GGA-PBE predicts that ordered InP$_{0.6}$Sb$_{0.4}$ in I$\bar{4}$m2 has a calculated VBM–CBM gap of 0.0 eV.
r2SCAN meta-GGA predicts that Sn$_2$CSi$_5$ in Cmm2 (-1% uniaxial strain along [100]) has a calculated VBM–CBM gap of 0.0 eV.
GGA-PBEsol gives Ti3SeS2 in P-6m2 (+0.5% uniaxial strain along [0001]) a calculated VBM–CBM gap of 0.0 eV.
HSEsol gives Cu$_2$CdTiS$_4$ in I$\bar{4}$2m (-1.5% biaxial strain in the (110) plane) a calculated VBM–CBM gap of 1.7 eV.
PBE0 gives LaBi2FeO6 in R3 a calculated VBM–CBM gap of 3.8 eV.
r2SCAN meta-GGA gives Li$_2$MgPbGe$_2$ in R3m a calculated VBM–CBM gap of 0.0 eV.
PBE+D3(BJ) predicts that Zn$_2$Cd$_3$Sn$_3$O$_8$ in P4mm has a calculated VBM–CBM gap of 0.0 eV.
HSE06@PBE predicts that hexagonal La2O3 in P-3m1 (+1.5% biaxial strain in the (0001) plane) has a calculated VBM–CBM gap of 5.5 eV. When unstrained La2O3 (P-3m1) is measured, the band gap is 6.0 eV (indirect, approximate).
GW (G0W0 from PBE) gives zirconium silicate (ZrSiO$_4$) in Cmmm a calculated VBM–CBM gap of 3.1 eV. When ZrSiO4 (amorphous) is measured, the band gap is 6.0 eV.
PW91 predicts that TlGaPAs in R3m has a calculated VBM–CBM gap of 0.0 eV.
PBE+D3 predicts that CaGa2Se4 in I-4 has a calculated VBM–CBM gap of 2.3 eV.
r2SCAN meta-GGA predicts that Al$_3$NP$_2$ in P3m1 (-1.5% biaxial strain in the (0001) plane) has a calculated VBM–CBM gap of 0.5 eV.
GGA-PBE gives A15 Mo3Pt in Pm-3n (+1% biaxial strain in the (111) plane) a calculated VBM–CBM gap of 0.0 eV. Measurements on unstrained Mo3Pt (A15, Pm-3n) find a band gap of 0 eV (a metal, no gap).
DFT-LDA gives Fe$_4$RhCo$_3$ in P4/mmm (-2.4% biaxial strain in the (001) plane) a calculated VBM–CBM gap of 0.0 eV.
GGA-PBE predicts that YHfNO$_2$ in Pmma has a calculated VBM–CBM gap of 0.9 eV.
DFT-LDA predicts that Sc$_2$PI in Fmmm (at 3 GPa) has a calculated VBM–CBM gap of 0.0 eV.
DFT-LDA gives ordered Sn$_{0.75}$Si$_{0.25}$O$_2$ in R$\bar{3}$ a calculated VBM–CBM gap of 1.3 eV.
GGA-PBEsol gives Sn$_2$SiGe$_3$ in P3m1 a calculated VBM–CBM gap of 0.0 eV.
HSEsol gives SrPbTi$_2$O$_6$ in Pmm2 (+3% shear strain between [001] and [100]) a calculated VBM–CBM gap of 3.4 eV. When Pb0.5Sr0.5TiO3 (alloy) is measured, the optical gap is 3.55 eV (film).
r2SCANh gives 2H-copper indium oxide in P6$_3$/mmc a calculated VBM–CBM gap of 1.3 eV.
LAK predicts that NbW2ReSe8 in Pmm2, no. 25 (on the lattice of NbW2ReS8) has a calculated VBM–CBM gap of 0.6 eV.
r2SCAN meta-GGA gives tetragonal Bi2TiAlO6 (bismuth titanium aluminum oxide) in P4/mmm a calculated VBM–CBM gap of 0.0 eV.
HSE06@PBE gives GeSi2N4 in Imma (+1.6% biaxial strain in the (001) plane) a calculated VBM–CBM gap of 3.0 eV.
GGA-PBE gives In$_3$La in P4/mmm (on the lattice of Li3La) a calculated VBM–CBM gap of 0.0 eV. In the lab, unstrained In3La (AuCu3 type, Pm-3m) shows a band gap of 0 eV (a metal, no gap).